{"formula": "sodium lithium magnesium sulfide NaLiMgS2", "sg": "P3m1", "xc": "PBEsol", "C33 [GPa]": 52.28, "C44 [GPa]": 21.27, "Hill-averaged Poisson ratio": 0.256, "longitudinal sound speed in the polycrystalline material [km/s]": 5.762, "S-wave velocity of the polycrystalline material [km/s]": 3.300, "θD from the mean sound velocity [K]": 407.3}
{"formula": "MoWAu8", "sg": "Cmmm", "xc": "HSE06", "volume [Å³/atom]": 17}
{"formula": "BaBi2Al2O7", "sg": "R32", "case": "-1.5% biaxial strain in the (0001) plane", "xc": "r2SCAN", "lowest zone-centre optic mode frequency (negative when imaginary) [cm^-1]": 34.82}
{"formula": "strontium magnesium indium germanide SrMg2InGe", "sg": "I4mm", "xc": "PBEsol", "electronic density of states near the Fermi level (within about 0.2 eV) [states/eV per atom]": 0.277, "Hill shear modulus [GPa]": 31.42, "VRH Young's modulus [GPa]": 76.08, "C11 [GPa]": 75.13, "C12 [GPa]": 27.21, "C13 [GPa]": 25.20}